Crystal, Space group, Theory, Remark, Result
CaCdPH, R-3m, r2SCAN, without LO-TO splitting, highest zone-center phonon 1189 cm-1
tetragonal Al₃Rh₂Mn, "P4/mmm, no. 123", HSE06, -, volume 13.7 Å³/atom